First-principles data

* CaGeSr in #62: G0W0 from r2SCAN (with r2SCAN's spin-orbit coupling added) calculated least direct gap by G0W0 with spin-orbit coupling 1.03 eV, calculated excess of the least direct gap over the band gap by G0W0 with spin-orbit coupling 0.02 eV
* CaOsSi2 in #11: Ziman's formula (on r2SCAN's electron-phonon coupling, with PBEsol's spin-orbit correction) rise of the phonon-limited resistivity with temperature at 300 K in r2SCAN, with any correction for spin-orbit coupling 0.375 % per K
* AsS4Y5 in #87: DFT (r2SCAN) energy of formation -2.19 eV/atom
* monoclinic GdKO8W2: r2SCAN+U volume 13.4 Å³/atom
* Au3Hf in #59: DFT (r2SCAN) volume 18.0 Å³/atom
* Cu2In2La in #12: r2SCAN+rVV10 energy of formation -0.38 eV/atom
* Bi4O11Ta2(101) in #2: DFT (r2SCAN) ionization energy 5.89 eV
* Ca3O4Sr in #221: DFT (r2SCAN) density 3.84 g/cm³, energy above competing phases 45 meV/atom, cohesive energy 5.54 eV/atom
* CaCd4O5 in #87, temperature: 300, mass of: Ca, mass: 112.4: Boltzmann equation in r2SCAN, with Ca's mass set to 112.4 mean lattice thermal conductivity at 300 K by the Boltzmann equation in r2SCAN, with one element's mass changed 9.75 W/(m K), lattice thermal conductivity in its best direction at 300 K by the Boltzmann equation in r2SCAN, with one element's mass changed 9.96 W/(m K), lattice thermal conductivity in its worst direction at 300 K by the Boltzmann equation in r2SCAN, with one element's mass changed 9.33 W/(m K), ratio of the best direction's lattice thermal conductivity to the worst's at 300 K by the Boltzmann equation in r2SCAN, with one element's mass changed 1.07, mean lattice thermal conductivity with one isotope of each element at 300 K by the Boltzmann equation in r2SCAN, with one element's mass changed 9.88 W/(m K), mean width of the phonons, as a share of their frequency, at 300 K by the Boltzmann equation in r2SCAN, with one element's mass changed 4.78 %
* Cd2Te3Zn in #9: DFT (r2SCAN) electronic permittivity by r2SCAN 7.65
* FeNi15Zn4 in #123: phonons alone in PBEsol, with the spins held in order, at 300 K phonon-limited mean free path of electrons at 300 K 26.4 nm, phonon-limited resistivity at 300 K 7.14 μΩ cm
* Ta11W5 in #6: DFT (r2SCAN) net moment 0.00 μB/atom
* CaCu2O4(101) in #88: r2SCAN+U (remark: may be polar) surface energy 1.60 J/m2
* CaMgGeO4 in Pnma: hybrid DFT (HSE06) calculated band gap 5.53 eV
* Ho4MgS7 in #12: hybrid DFT (HSE06) (remark: 4f levels left out) calculated least direct gap 2.04 eV
* Cu3TaTe2S2 in Cmm2: HSEsol calculated least direct gap 2.50 eV, calculated band gap with spin-orbit coupling 1.84 eV, density 6.18 g/cm³, energy above competing phases 30 meV/atom
* Hf2Mn3Ta in #164: DFT (PBEsol) density 13.26 g/cm³, energy above competing phases 58 meV/atom, states at Fermi level 0.94 per eV per atom
* CdMgP4Si2 in #82: DFT (r2SCAN) volume 21.0 Å³/atom
* InSe in #186: r2SCAN+rVV10 density 5.45 g/cm³, energy above competing phases -41 meV/atom, cohesive energy 3.33 eV/atom; vs lab value: InSe (rhombohedral, R3m): density 5.59 g/cm³
* ZnSb2O4 in P42/mbc, (100) surface: DFT (r2SCAN) surface energy 0.37 J/m2
* In2SSn in #122: Boltzmann equation in r2SCAN+rVV10 share of the lattice thermal conductivity that is tunnelling between modes at 300 K by the Boltzmann equation in r2SCAN 2.02 %, mean width of the phonons, as a share of their frequency, at 300 K by the Boltzmann equation in r2SCAN 1.78 %
* BaS3Sn in #62: r2SCAN+rVV10 volume 24.5 Å³/atom
* Hf2Sn in #62: DFT (r2SCAN) ratio of the second-greatest to the greatest of the three principal plasma energies 0.84, share of sunlight that a flat surface absorbs 45 %, transmittance of daylight through a film 10 nm thick 21 %, plasmonic quality −ε1/ε2 at 633 nm 0.00, reflectance at 633 nm 53 %, contrast of the reflectance between polarisations at 633 nm 6 points
* GeO8P2Zn in #12: BSE on r2SCAN linear dichroism of the P K edge 0.87 Mb, depth of the P K edge's first peak under the conduction band by the Bethe-Salpeter equation -1.4 eV
* AsHf4Ni in #97, gap: HSE06: an index that was given by hand (remark: with an index that was given by hand) mask's difference in best focus between two pitches 7.0 nm, thickness for an optical density of 3 at 193 nm 76 nm, contrast of the mask's dense lines 97.1 %, film's refractive index n at 193 nm 1.52, film's extinction coefficient k at 193 nm 1.42
* MoO6Sc2 in #136: Boltzmann equation in r2SCAN share of the lattice thermal conductivity that is tunnelling between modes at 300 K by the Boltzmann equation in r2SCAN 11.56 %, ratio of the best direction's lattice thermal conductivity to the worst's at 300 K by the Boltzmann equation in r2SCAN 1.04, lattice thermal conductivity in its worst direction at 300 K by the Boltzmann equation in r2SCAN 6.97 W/(m K), mean width of the phonons, as a share of their frequency, at 300 K by the Boltzmann equation in r2SCAN 3.90 %, mean lattice thermal conductivity in r2SCAN at 300 K 7.05 W/(m K)
* O6Sc2Te in #19: a fit to the RPA's screening (on r2SCAN's bands) inverse range of the screening 1.43 Å⁻¹
* half-Heusler NiSbZn: DFT (r2SCAN) net moment 0.00 μB/atom
* Y3Sb2Te in I4/mmm: DFT (r2SCAN) shear modulus 40 GPa, Young's modulus 99 GPa
* BaCd2O3 in Imm2: r2SCANh energy of formation -1.76 eV/atom
* Ba2TaO4 in I4/mmm, temperature: 300: self-consistent phonons (a learned potential corrected by r2SCAN, on DFT's structure as the potential relaxed it when warm) lowest static frequency in the superlattice at 300 K by SCPH in a potential corrected to r2SCAN 27 cm⁻¹, static frequency of the softest mode that doubles the cell at 300 K by SCPH in a potential corrected to r2SCAN 42 cm⁻¹, static frequency of the lowest optical mode at Γ at 300 K by SCPH in a potential corrected to r2SCAN 90 cm⁻¹, anharmonicity σ, with zero-point motion, at 300 K by SCPH in a potential corrected to r2SCAN 0.23, volume at 300 K by SCPH in a potential corrected to r2SCAN 16.17 Å³ per atom, vibrational free energy at 300 K by SCPH in a potential corrected to r2SCAN 7.6 meV per atom
* CaCrO4 in I41/amd: r2SCAN+U, of the electrons alone, at long wavelengths birefringence 0.104, refractive index 1.848